First-principles data

compound	space group	case	method	remark	result
Ir(111), with a quarter layer of O in fcc hollows (2×2)	-	O atom (in C4CrO4; bonded to C, and to Ir of the surface) of reacted Cr(CO)6 (split into C4CrO4 (on Ir), CO2 (with O from the slab, with no bond to the surface) and CO (on Ir)), coverage 0.98 per nm²	RPBE ΔSCF on r²SCAN+rVV10 geometries	not checked against measurements; other products may be lower	BE(O 1s) + Φ(adsorbate-free surface) − BE(O 1s, O bonded to C in Cr(CO)6 gas) -2.82 eV
ordered Hf0.5Zr0.5O2	No. 7	C at the O position neighboring Mg at the Hf position (C_O–Mg_Hf), polar orthorhombic phase, Hf and Zr in alternate (001) planes, charge -2, on the O site with 2 Hf at 2.04 to 2.14 Å and 1 Zr at 2.17 Å, atom: O with 1 C at 1.53 Å, 1 Mg at 2.03 Å, 1 Zr at 2.10 Å and 1 Hf at 2.73 Å, 1.5 Å from the defect	HSE06 ΔSCF on r²SCAN geometries	such values missed their lab check	O 1s core-level shift relative to the same site in the perfect crystal 0.52 eV; O 1s core-level shift with respect to the site-averaged pristine bulk value 0.28 eV
monoclinic HfO2	P21/c	S on O's site next to Ti on Hf's site, charge +2, on the O site with 3 Hf at 2.04 to 2.14 Å, atom: O with 1 S at 1.68 Å, 1 Ti at 2.19 Å and 2 Hf at 2.22 to 2.26 Å, 1.7 Å from the defect	HSE06 ΔSCF on r²SCAN geometries	such values missed their lab check	O 1s core-level shift relative to the same site in the perfect crystal 2.49 eV; O 1s core-level shift with respect to the site-averaged pristine bulk value 2.23 eV
a-Al2O3 on a-InGa3Zn2O8	-	O atom (bonded to 2 Al at 1.73 to 1.75 Å with an angle of 98°; 1.6 Å from the defect's centre; 2.7 Å into the amorphous Al2O3 from the interface) at an O vacancy (charge +2; 1.2 Å into the amorphous Al2O3 from the interface) in a stack	PBEsol ΔSCF on HSE06 geometries	atoms' shifts narrowly missed their lab check; one small model of the interface; includes a wider rearrangement of the stack; atoms move off their sites	O 1s binding energy shift relative to the average inside the defect-free amorphous Al2O3 -0.78 eV; O 1s core-level shift in the initial-state approximation, relative to the average for atoms inside the amorphous Al2O3 in the absence of the defect -0.55 eV; core-hole relaxation contribution to the O 1s chemical shift vs. the defect-free a-Al2O3 interior average -0.23 eV
Al2O3 on 4H-SiC(0001)	-	O atom (bonded to 3 Al at 1.77 to 1.86 Å; 3.1 Å from the defect's centre; 3.0 Å into the amorphous Al2O3 from the interface at the Si face (0001) of 4H-SiC) at an O vacancy (charge +2; 2.9 Å into the amorphous Al2O3 from the interface at the Si face (0001) of 4H-SiC) in a stack	r²SCAN ΔSCF on HSE06 geometries	atoms' shifts narrowly missed their lab check; one small model of the interface; includes a wider rearrangement of the stack; atoms move off their sites	O 1s binding energy shift with respect to the same atom without the defect 2.01 eV
HfSiO4 film on the Si(001) substrate	-	O atom (bonded to 1 Si at 1.75 Å and 2 Hf at 2.09 to 2.17 Å; 1.9 Å from the defect's centre; 1.2 Å into the amorphous HfSiO4 from the interface) at an O vacancy (charge +2; 2.8 Å into the amorphous HfSiO4 from the interface) in a stack	PBEsol ΔSCF on HSE06 geometries	atoms' shifts narrowly missed their lab check; one small model of the interface; a final state kept from drawing electrons into an empty level	O 1s binding energy shift relative to the average inside the defect-free amorphous HfSiO4 1.15 eV; O 1s core-level shift in the initial-state approximation, relative to the average for atoms inside the amorphous HfSiO4 in the absence of the defect 1.93 eV; core-hole relaxation contribution to the O 1s chemical shift vs. the defect-free a-HfSiO4 interior average -0.78 eV
amorphous 1:4:1 indium-gallium-zinc oxide	-	O atom (neighbours Ga at 1.85 Å (which has 4 O), Ga at 1.86 Å (4 O), In at 2.23 Å (5 O); 2.84 Å from the defect) at an O vacancy holding one H (charge +1; as H on metal; the missing O was bonded to 1 In and 2 Ga; nearest metals Ga at 2.1 Å, In at 2.5 Å, Ga at 2.6 Å, Ga at 3.2 Å and Ga at 3.4 Å)	LAK ΔSCF on r²SCAN geometries	not checked against measurements; a learned potential made the glass; without the cell's charged background, about 0.2 eV higher per unit of positive charge	O 1s chemical shift in binding energy, referenced to the average of all O sites in the defect-free film 0.70 eV
hydroxylated (0001) slab of hexagonal La2O3 (OH coverage: 10.0 nm⁻²)	-	surface O atom (bonded to 4 La; 3.4 Å below the adsorbate-free surface's top heavy atom) beside reacted SiCl4 (split into Cl3Si (on O) and Cl (on La)), areal coverage of 0.83 per square nanometer	PBEsol ΔSCF on r²SCAN+rVV10 geometries	its lab check passed, but had no case like this; one of several forms of this termination; the surface is metastable, as it has a lower form; the substrate's O line converged slowly; other products may be lower; a little less sure, as it converged slowly	EB(O 1s) − EB(substrate O 1s) -0.48 eV
bixbyite In2O3	-	Sn at the In position neighboring Zn at the In position (Sn_In–Zn_In), charge 0, on the In site with 6 O at 2.13 to 2.23 Å and the In site with 6 O at 2.18 Å, atom: O with 1 Sn at 2.05 Å, 2 In at 2.13 to 2.21 Å and 1 Zn at 2.41 Å, 2.1 Å from the defect	PBEsol ΔSCF on r²SCAN geometries	such values missed their lab check	O 1s binding energy shift with respect to the pristine bulk -0.06 eV
amorphous La2O3 on amorphous HfO2	-	O atom (bonded to 3 La at 2.31 to 2.36 Å; 3.9 Å from the defect's centre; 6.3 Å into the amorphous La2O3 from the interface) at an O vacancy (charge +2; 3.5 Å into the amorphous La2O3 from the interface) in a stack	HSE06 ΔSCF	atoms' shifts narrowly missed their lab check; one small model of the interface; includes a wider rearrangement of the stack	O 1s binding energy shift relative to the average inside the defect-free amorphous La2O3 0.09 eV
amorphous Al2O3 on amorphous In3GaZn2O8	-	O atom (bonded to 1 H at 1.00 Å and 3 In at 2.23 to 2.33 Å; bonded to the added H; 5.8 Å into the amorphous In3GaZn2O8 from the interface) at an O vacancy with added 2 H (charge +4; 6.8 Å into the amorphous In3GaZn2O8 from the interface) in a stack	r²SCAN ΔSCF on HSE06 geometries	atoms' shifts narrowly missed their lab check; one small model of the interface; includes a wider rearrangement of the stack; an unsure alignment; the passivant doesn't stay bonded at the defect; the defect has rebonded away from its first site	O 1s binding energy shift with respect to the same atom without the defect 1.73 eV
In-Zn-O in the amorphous phase (In:Zn at. ratio 2:1)	-	hydroxyl's O at interstitial H (charge -1; with two electrons trapped on metals)	LAK ΔSCF on r²SCAN geometries	a learned potential made the glass; without the cell's charged background, about 0.2 eV higher per unit of positive charge; most sites may ionize in a larger cell; some sites aren't minima in HSE06; most sites include a lasting rearrangement of the glass; most sites are probably less stable than at charge +1	average O 1s BE shift for the 3 sites with 1 In and 1 Zn nearest neighbors (vs. the O mean in the defect-free film) 0.99 eV; average O 1s BE shift for the 9 sites with 1 In and 2 Zn nearest neighbors (vs. the O mean in the defect-free film) 1.32 eV
Ga-Zn-O in the amorphous phase (Ga:Zn at. ratio 2:1)	-	O atom (neighbours Ga at 1.84 Å (which has 4 O), Ga at 1.85 Å (4 O), Ga at 2.10 Å (4 O); 2.41 Å from the defect) at interstitial H (charge -1; as H on metal; nearest metals Ga at 1.6 Å, Zn at 1.8 Å, Ga at 2.9 Å, Ga at 3.2 Å and Zn at 3.2 Å)	HSE06 ΔSCF on r²SCAN geometries	not checked against measurements; a learned potential made the glass; usually not the lowest form at this charge; without the cell's charged background, about 0.2 eV higher per unit of positive charge	O 1s chemical shift in binding energy, referenced to the average of all O sites in the defect-free film -0.27 eV
a-HfO2 on a-Al2O3	-	O atom (bonded to 4 Hf at 2.05 to 2.37 Å; 2.3 Å from the defect's centre; 2.4 Å into the amorphous HfO2 from the interface) at interstitial H (charge -1; 3.5 Å into the amorphous HfO2 from the interface) in a stack	HSE06 ΔSCF	atoms' shifts narrowly missed their lab check; one small model of the interface; includes a wider rearrangement of the stack	O 1s binding energy shift with respect to the same atom without the defect 0.12 eV
Al2O3 on In0.5Ga0.5As(001) with cation termination	-	O atom (bonded to 3 Al at 1.75 to 1.84 Å; 1.7 Å from the defect's centre; 2.2 Å into the amorphous Al2O3 from the interface) at an O vacancy (charge +2; 1.7 Å into the amorphous Al2O3 from the interface) in a stack	r²SCAN ΔSCF on HSE06 geometries	atoms' shifts narrowly missed their lab check; one small model of the interface; the alloy is an ordered stand-in	O 1s binding energy shift with respect to the same atom without the defect 2.88 eV
a-Al2O3/β-Ga2O3(-201)	-	O atom (bonded to 3 Ga at 1.86 to 1.95 Å; 2.5 Å from the defect's centre; 6.0 Å into the β-Ga2O3 from the other interface) at an O vacancy (charge 0; 6.0 Å into the β-Ga2O3 from the interface) in a stack	PBEsol ΔSCF on HSE06 geometries	atoms' shifts narrowly missed their lab check; one small model of the interface; the glass has partly ordered	O 1s binding energy shift with respect to the same atom without the defect 0.19 eV; ΔEB^initial(O 1s) vs. the same atom without the defect 0.36 eV; contribution of final-state screening to the oxygen 1s XPS shift compared with the same atom without the defect -0.17 eV
amorphous 2:1:2 indium-gallium-zinc oxide	-	O atom (of a hydroxyl; neighbours Zn at 2.03 Å (which has 4 O), In at 2.15 Å (6 O), In at 2.29 Å (6 O); H at 1.011 Å; 1.01 Å from the defect) at interstitial H (charge +1; as a hydroxyl; nearest metals In at 2.6 Å, Zn at 2.7 Å, In at 2.7 Å, Ga at 2.7 Å and In at 3.0 Å)	HSE06 ΔSCF on r²SCAN geometries	a learned potential made the glass; without the cell's charged background, about 0.2 eV higher per unit of positive charge	O 1s chemical shift in binding energy, referenced to the average of all O sites in the defect-free film 1.25 eV
rutile TiO2	-	Mo at the Ti position (Mo_Ti), charge +2, atom: O with 1 Mo at 1.84 Å and 2 Ti at 2.10 to 2.12 Å, 1.8 Å from the defect	HSE06 ΔSCF on r²SCAN geometries	such values missed their lab check	O 1s binding energy shift with respect to the pristine bulk 0.66 eV
In-Ga-O in the amorphous phase (In:Ga at. ratio 1:1)	-	O atom (neighbours Ga at 1.86 Å (which has 5 O), In at 2.07 Å (4 O), In at 2.16 Å (5 O); 2.78 Å from the defect) at an O vacancy (charge 0; the missing O was bonded to 3 In and 1 Ga; nearest metals Ga at 1.6 Å, In at 2.1 Å, In at 2.3 Å, In at 2.6 Å and In at 3.2 Å)	HSE06 ΔSCF on r²SCAN geometries	not checked against measurements; a learned potential made the glass	O 1s chemical shift in binding energy, referenced to the average of all O sites in the defect-free film -0.17 eV
amorphous 3:2:1 indium-gallium-zinc oxide	-	O atom (of those within 4 Å) whose 1s level changes most at an O vacancy (charge 0)	LAK ΔSCF on r²SCAN geometries	not checked against measurements; a learned potential made the glass; some sites may ionize in a larger cell; some sites aren't minima in HSE06; some sites include a lasting rearrangement of the glass	O 1s XPS binding-energy shift from the element's average in the defect-free film (mean over the 7 sites with a bonding environment of 1 In, 1 Ga and 1 Zn) -0.14 eV
baddeleyite (ZrO2)	-	Si at the Zr position neighboring Si at the Zr position (Si_Zr–Si_Zr), charge 0, atom: O with 2 Si at 1.67 to 1.87 Å and 1 Zr at 2.31 Å, 1.7 Å from the defect	PBEsol ΔSCF on r²SCAN geometries	such values missed their lab check	O 1s core-level shift relative to the same site in the perfect crystal 1.09 eV; O 1s core-level shift with respect to the site-averaged pristine bulk value 0.87 eV